DFT results

Within r2SCAN+rVV10, tetragonal SnCa3Se4 (001) (P4/mmm) is found to have a surface energy σ of 0.44 J/m².
tetragonal PbTl4Se3 (I4/mcm) was studied in HSE06 with spin-orbit coupling, where its HSE06 band gap reduction due to spin-orbit coupling equals 0.07 eV.
Within DFT (r2SCAN), Li3Au2In3 (R3m) is found to have an elastic shear modulus of 24 GPa and a modulus of elasticity of 64 GPa.
Within r2SCAN+rVV10, orthorhombic CdHg2Se2S (Cmc2_1) is found to have an elastic shear modulus of 13 GPa and a modulus of elasticity of 37 GPa.
Within DFT (r2SCAN), tetragonal Ga2MgSiAs4 (102) (I-42m) is found to have a surface energy σ of 0.71 J/m².
hexagonal Zr3InN2 (P6_3/mmc) was studied in hybrid DFT (HSE06), where its theoretical band gap equals 0.00 eV.
Within DFT (r2SCAN), monoclinic GaFeO4 (P2_1/c) is found to have an elastic shear modulus of 108 GPa and a modulus of elasticity of 276 GPa.
trigonal Zr3Te2S4 (P3m1) was studied in HSE06+D3, where its volumetric mass density equals 5.16 g/cm^3 and its energy relative to the most stable decomposition products equals 40 meV atom⁻¹.
Within DFT (r2SCAN), monoclinic TaGaCa2O6 (P2_1/m) is found to have a theoretical band gap of 4.07 eV.
Sr16Nb7VO24N8 (Amm2) was studied in G0W0 with spin-orbit coupling, where its theoretical band gap equals 1.78 eV.
Within the study of doping limits (r2SCAN+rVV10, against HSE06's band edges), chalcopyrite CdGeP2 (I-42d) is found to have a p-type dopability limit above the valence band edge of -0.08 eV and an n-type Fermi-level limit below E_C of 0.10 eV.
Within r2SCAN+U, scaled to measurement, tetragonal GaMg2CuS4 (I-42m) is found to have a r²SCAN+U emission energy E_em of Mn²⁺ of 2.12 eV.
Within derived from HSE06, and from the study of self-trapping (r2SCAN, with the carrier's self-interaction removed), with any spin-orbit correction, monoclinic BiKO2 (C2/c) is found to have a theoretical E_g (incl. any SOC shift) − STH level depth of 1.99 eV.
Within DFT (r2SCAN), monoclinic Lu2CaTe4 (P2/m) is found to have a compression modulus of 36 GPa.
monoclinic Sn7AgGe16O48 (C2) was studied in DFT (r2SCAN) (remark: the magnetic order is undecided), where its net magnetization equals 0.01 μB/atom.
Within DFT (r2SCAN), NiPt3Ga (Cmcm) is found to have a highest magnetic moment on any atom of 0.87 μB, a saturation magnetic polarisation J_s of 0.20 T, an abs((N_↑ − N_↓)/(N_↑ + N_↓)) at E_F of 34 % and an energetic preference for ferromagnetism over the lowest-lying alternative ordering of 10 meV per magnetic atom.